DFT results

CH3CH(a) → CH3C(a) + H(a) on CoAl(110)-Al/Co; r²SCAN+rVV10//rev-vdW-DF2 (remark: the same calculation in rev-vdW-DF2 missed its lab check; the slab's lower magnetic state isn't used); activation energy from the adsorbed reactant: 0.01 eV
the reaction SiC* → C* + Si* on Si-terminated NiSi2(111); optB88-vdW//rev-vdW-DF2 (remark: the same calculation in rev-vdW-DF2 missed its lab check; the surface itself rearranges); activation energy from the adsorbed reactant: 0.91 eV
CCHCH2CCCH2CHC(ads) → CCHCH2CCCHCHC(ads) + H(ads) on the Rh(211) surface; RPBE//rev-vdW-DF2; activation energy from the adsorbed reactant: 0.56 eV
bond scission of adsorbed C2H5 that gives CH3* and CH2* on Si-terminated MoSi2(112) with the tetragonal crystal structure; r²SCAN+rVV10//rev-vdW-DF2 (remark: the same calculation in rev-vdW-DF2 missed its lab check); activation energy from the adsorbed reactant: 2.60 eV